{"formula": "Co4TaW", "sg": "P-3m1, #164", "xc": "PBEsol", "elastic tensor component C44 [GPa]": 96.54, "isotropic Poisson ratio (VRH)": 0.308, "longitudinal acoustic velocity (polycrystalline average) [km s⁻¹]": 5.801, "isotropic aggregate VS [km s⁻¹]": 3.058, "elastic Debye temperature θD [K]": 445.8}
{"formula": "As2S3", "sg": "P-1, #2", "case": "under biaxial strain of +2% in the (001) plane", "xc": "r2SCAN+D3(BJ)", "conduction-band effective mass [m_0]": 0.85}
{"formula": "Co5Ga2Mn", "sg": "I4/mmm, #139", "xc": "r2SCAN", "remark": "doubtful: it includes the strain energy of another functional's geometry", "formation energy per atom [eV per atom]": -0.17}
{"formula": "Al5As4Ga3Sb4", "sg": "Cm, #8", "xc": "r2SCAN+D4", "conduction-band effective mass [m_0]": 0.20}